zinc(II) selenide, Cl_Se–Li_Zn center, 0 charge state, C_3v configuration by r²SCAN -> bond length Li-Cl (at the defect, 64-site cell, one k-point) 2.455 Å, net spin moment 0 μB